Calculated properties

Calculations on Ba on InP(001) with r²SCAN yield an areal energy density of the interface of -2.13 J/m2. Calculations on Ga on ZnS(110) with r²SCAN yield an areal energy density of the interface of 0.383 J/m2. Calculations on Pb deposited on BAs(110) with r²SCAN yield an areal energy density of the interface of 1.01 J/m2. Calculations on Cd deposited on InAlP₂(110) with r²SCAN yield an areal energy density of the interface of 0.569 J/m2. Calculations on Ho deposited on GaP(110) with r²SCAN yield an areal energy density of the interface of -3.41 J/m2. With r²SCAN, we obtain for TaC on InAlAs2(001) an areal energy density of the interface of 1.32 J/m2. Calculations on Ir deposited on Cd₂SeTe(001) with r²SCAN yield an areal energy density of the interface of 1.42 J/m2. With r²SCAN, we obtain for Sn on ZnSe(110) an areal energy density of the interface of 0.551 J/m2. Calculations on NbGe₂ deposited on Si(110) with r²SCAN yield an areal energy density of the interface of 0.953 J/m2. Calculations on Ta deposited on BAs(110) with r²SCAN yield an areal energy density of the interface of 0.682 J/m2. With r²SCAN, we obtain for Sc3Si5 on Si(110) an areal energy density of the interface of 0.872 J/m2. With r²SCAN, we obtain for Al on CdSe(10-10) an areal energy density of the interface of 0.486 J/m2.